HfTiOs2 [Fm-3m, no. 225]
functional: r²SCAN
phonon-limited resistivity at 300 K along the best direction in r2SCAN: 5.66 μΩ cm
ratio of the highest to the lowest resistivity by direction in r2SCAN: 1
phonon-limited resistivity at 77 K by Ziman's formula in r2SCAN: 0.73 μΩ cm
rise of the phonon-limited resistivity with temperature at 300 K in r2SCAN: 0.38 % per K
Drude lifetime of the electrons at 300 K: 84.4 fs
plasma energy in r2SCAN: 3.20 eV

KTi2Ni3Bi3 [Imm2, no. 44]
functional: r²SCAN
density: 8.52 g/cm³
energy above competing phases: 238 meV/atom
cohesive energy: 3.61 eV/atom

CaBe2As2 [P-3m1, no. 164]
functional: HSE06+D3
energy of formation: -0.75 eV/atom

Cs3S4I9 [P2, no. 3], gap: HSE06, wavelength: 589, thickness: 500
functional: r²SCAN+rVV10
theoretical Kane energy of the transition across the least direct gap: 0.20 eV

TlCuSe2 [I-42d]
functional: r²SCAN+rVV10
energy of formation: -0.28 eV/atom
lab value: formation enthalpy = -97.91 kJ/mol (298 K, EMF)

Li2NiAl3 [R-3m, no. 166]
functional: GGA-PBE
net moment: 0.00 μB/atom

KNaSiF6 [R3, no. 146]
functional: HSE06, on the structure from r²SCAN
electronic permittivity in HSE06: 1.77

NbAs2S2 [R3m]
functional: r²SCAN+D3
density: 4.99 g/cm³
energy above competing phases: 13 meV/atom
states at Fermi level: 0.54 per eV per atom